- Ca6Sc15Th2HfO32 in Pm: r2SCAN volume 12.0 Å³ per atom